ωB97M-V//r2SCAN+rVV10 gives Hf(OEt)4 adsorbed on dried amorphous SiO2, with strained, exposed Si and 1.4 free OH per nm² (coverage 0.34 per nm², intact) (remark: the same calculation in r2SCAN+rVV10 missed its lab check; one small patch, and a learned potential made the glass; counts from the monomer, though the vapour can be largely dimers; the surface is metastable, as it has a lower form; at best metastable, as a reacted form is lower in r2SCAN+rVV10) an E_slab+ads − E_slab − E_ads,free of -3.42 eV.
RPBE-D3//r2SCAN+rVV10 predicts that MeOH adsorbed on amorphous HfO2 with 6.7 OH per nm² (0.84 intact molecules per nm²) (remark: not checked against measurements; one small patch, and a learned potential made the glass) has an E_slab+ads − E_slab − E_ads,free of -0.86 eV.